near-interfacial O_i defect in an a-HfO2/a-In2O3 stack, interface 1, depth 1.4 Å into a-In2O3, CN(In) = 2 and CN(O) = 1 for charge +2, CN(In) = 4 for charge -2 by HISS (remark: one site in one model; the glass itself may hold the carrier; not converged with the cell's size; the same calculation in HSE06 missed its lab check) → Fermi level above the amorphous In2O3 VBM at which charge states 0 and -2 have equal formation energy 2.25 eV
polar orthorhombic (Pca21) HfO2 with Sr on 3.12% of the cation sites and Mo on 3.12% of the cation sites, stress-free, one quasi-random Hf30SrMoO64 cell, uniform polarization reversal through the tetragonal structure by DFT-LDA (remark: the same calculation in r2SCAN+rVV10 missed its lab check; real films switch at far lower fields) → homogeneous-switching coercive field from the path's steepest slope, forward 14.0 MV/cm, ideal coercive field from the steepest point of the switching energy profile, backward 13.5 MV/cm
interstitial carbon close to the interface of SiO2 with the (1-100) face of 4H-SiC, 1.0 Å into the amorphous SiO2 from interface 2, bonded to 1 C + 1 O at charge +2, bonded to 1 C + 1 O + 1 Si at charge -2 by hybrid DFT (HSE06) (remark: one site in one model; a metastable level; includes a wider rearrangement of the stack; the defect moves or rebonds away from this site; not converged with the cell's size; this method missed its lab check) → ε(+1/0) − E_VBM, 4H-SiC 0.01 eV, +1/0 ionization level below the CBM of 4H-SiC 3.13 eV, Fermi level above the amorphous SiO2 VBM at which charge states +1 and 0 have equal formation energy 2.48 eV, separation between the amorphous SiO2 conduction-band edge and the +1/0 trap level, E_C − E_t 4.99 eV
first transition state in the aqueous cleavage of the Si-Ge bond of Si(OH)2-Ge on an edge of a ten-atom cage cut from silicon and capped with H, as on a (100) face, with Si elsewhere (a cluster model of SiGe) by F⁻, 3 further explicit waters, etchant at 1 mol/L, associative path; at this point: Si-F forms by ωB97M-V/SMD//B3LYP-D4 → Wiberg bond index of the Si–Ge bond to the leaving group 0.82, charge of the central Si in Knizia's intrinsic atomic orbital scheme 1.22 e, IAO atomic charge on the departing Ge atom -0.19 e, forming-bond Si–F Wiberg index 0.18